First-principles data

Task: estimate the LDA result for a (110)-oriented film of LiAg2Ge (around 9 Å in thickness).
Answer: density of states within about 0.2 eV of the Fermi level 0.337 states/eV per atom

Task: estimate the PBE result for rock-salt NbC in Fm-3m.
Answer: density of states within about 0.2 eV of the Fermi level 0.372 states/eV per atom and mean Fermi velocity 8.005 10⁵ m/s

Q: What does r2SCAN give for RhPtAl2 in P4/mmm, tetragonal?
A: The density of states within about 0.2 eV of the Fermi level is 0.394 states/eV per atom and the mean Fermi velocity is 6.293 10⁵ m/s.

Task: estimate the r2SCAN+rVV10 result for the (100) surface plane of FeB-type titanium monosilicide (16.3 Å thick film).
Answer: density of states within about 0.2 eV of the Fermi level 0.445 states/eV per atom